Computed values

layer of Si adatoms on the Si-terminated (10-12) surface of TaSi2, in-plane cell area 1.53 nm² | r2SCAN+rVV10//rev-vdW-DF2 (remark: not checked against measurements; the surface itself rearranges; at best metastable in rev-vdW-DF2) | mean formation energy per adsorbate (15.7 per nm², against SiH4(g) and H2(g)): -0.02 eV
adlayer of TiCp on Si-terminated TiSi(210) (axes b < c < a), in-plane cell area 0.97 nm² | r2SCAN+rVV10//rev-vdW-DF2 (remark: not checked against measurements) | mean formation energy per adsorbate (1.0 per nm², against Ti(s), CH4(g) and H2(g)): 4.66 eV
hydrogen adatom layer on the Ti5Si3(0001) surface exposing both silicon and titanium, in-plane cell area 1.44 nm² | r2SCAN+rVV10//rev-vdW-DF2 (remark: not checked against measurements; lies above a mixture of thinner and denser layers in rev-vdW-DF2; run without spin, with rev-vdW-DF2's change with spin added; the program warned about an electronic state) | mean formation energy per adsorbate (10.4 per nm², against H2(g)): -0.55 eV | mean formation energy per adsorbate (16.7 per nm², against H2(g)): -0.39 eV
CN adlayer on the Si-terminated HfSi(210) surface (b < c < a), in-plane cell area 1.07 nm² | optB88-vdW//rev-vdW-DF2 (remark: not checked against measurements; the surface itself rearranges; at best metastable in rev-vdW-DF2; may be far too high, as forms that rebuild the surface were set aside) | mean formation energy per adsorbate (11.2 per nm², against CH4(g), NH3(g) and H2(g)): 2.61 eV
Al(CH3) adsorbed on Ni(111), in-plane cell area 0.85 nm² | rev-vdW-DF2 (remark: not checked against measurements; at best metastable in rev-vdW-DF2; lies above a mixture of thinner and denser layers in rev-vdW-DF2) | mean formation energy per adsorbate (11.8 per nm², against Al(s), CH4(g) and H2(g)): -0.06 eV
CN-covered Al/Ni-terminated NiAl(110), in-plane cell area 0.94 nm² | r2SCAN+rVV10//rev-vdW-DF2 (remark: not checked against measurements; may be far too high, as forms that rebuild the surface were set aside) | mean formation energy per adsorbate (12.8 per nm², against CH4(g), NH3(g) and H2(g)): 3.53 eV
an adlayer of atomic Br on Si-terminated NbSi2(10-12), 1.53 nm² cell | RPBE//rev-vdW-DF2 (remark: not checked against measurements; the surface itself rearranges) | mean formation energy per adsorbate (6.5 per nm², against Br2(g)): -1.43 eV | mean formation energy per adsorbate (7.8 per nm², against Br2(g)): -1.25 eV | mean formation energy per adsorbate (9.1 per nm², against Br2(g)): -1.06 eV
C adatom overlayer on Co(0001), in-plane cell area 0.85 nm² | RPBE//rev-vdW-DF2 (remark: not checked against measurements; lies above a mixture of thinner and denser layers in rev-vdW-DF2) | mean formation energy per adsorbate (4.7 per nm², against CH4(g) and H2(g)): 2.37 eV
an adlayer of atomic N on N-terminated ε-TaN(10-11), 1.12 nm² cell | optB88-vdW//rev-vdW-DF2 (remark: not checked against measurements) | mean formation energy per adsorbate (0.9 per nm², against N2(g)): -1.63 eV | mean formation energy per adsorbate (3.6 per nm², against N2(g)): -1.55 eV | mean formation energy per adsorbate (4.5 per nm², against N2(g)): -1.22 eV
an adlayer of atomic N on Cu(111), 0.9 nm² cell | rev-vdW-DF2 (remark: the surface itself rearranges; at best metastable in rev-vdW-DF2; may be far too high, as forms that rebuild the surface were set aside) | mean formation energy per adsorbate (8.9 per nm², against N2(g)): 1.19 eV | mean formation energy per adsorbate (11.1 per nm², against N2(g)): 1.47 eV
layer of O atoms adsorbed on Sc/Si-terminated ScSi(010) (lattice constants c < a < b), in-plane cell area 1.16 nm² | optB88-vdW//rev-vdW-DF2 (remark: not checked against measurements; the surface itself rearranges; at best metastable in rev-vdW-DF2; the program warned about an electronic state; may be far too high, as forms that rebuild the surface were set aside) | mean formation energy per adsorbate (16.3 per nm², against O2(g)): -4.24 eV
Cl-covered Al3Ta(110) surface with Al termination (atomic Cl adlayer), in-plane cell area 1.4 nm² | rev-vdW-DF2 (remark: not checked against measurements; the surface itself rearranges; may be far too high, as forms that rebuild the surface were set aside) | mean formation energy per adsorbate (12.9 per nm², against Cl2(g)): -1.75 eV
N adatom overlayer on Ir(111), in-plane cell area 1.03 nm² | optB88-vdW//rev-vdW-DF2 | mean formation energy per adsorbate (1.0 per nm², against N2(g)): -0.26 eV | mean formation energy per adsorbate (3.9 per nm², against N2(g)): -0.16 eV | mean formation energy per adsorbate (5.8 per nm², against N2(g)): 0.02 eV | mean formation energy per adsorbate (7.8 per nm², against N2(g)): 0.22 eV | mean formation energy per adsorbate (9.7 per nm², against N2(g)): 0.44 eV | mean formation energy per adsorbate (11.6 per nm², against N2(g)): 0.62 eV
O-covered NiSi2(111) surface with Si termination (atomic O adlayer), in-plane cell area 1.15 nm² | RPBE//rev-vdW-DF2 (remark: not checked against measurements; the surface itself rearranges; at best metastable in rev-vdW-DF2; may be far too high, as forms that rebuild the surface were set aside) | mean formation energy per adsorbate (11.3 per nm², against O2(g)): -2.62 eV | mean formation energy per adsorbate (13.0 per nm², against O2(g)): -2.16 eV
I adatom overlayer on Rh(111), in-plane cell area 1.01 nm² | optB88-vdW//rev-vdW-DF2 | mean formation energy per adsorbate (7.0 per nm², against I2(g)): -1.82 eV | mean formation energy per adsorbate (7.9 per nm², against I2(g)): -1.59 eV | mean formation energy per adsorbate (8.9 per nm², against I2(g)): -1.33 eV
adsorbate layer of N(CH3)2 on CoSi2(111) with Si termination, in-plane cell area 1.12 nm² | rev-vdW-DF2 (remark: not checked against measurements; the surface itself rearranges; the thin slab's top layer has slid) | mean formation energy per adsorbate (6.3 per nm², against CH4(g), NH3(g) and H2(g)): 1.87 eV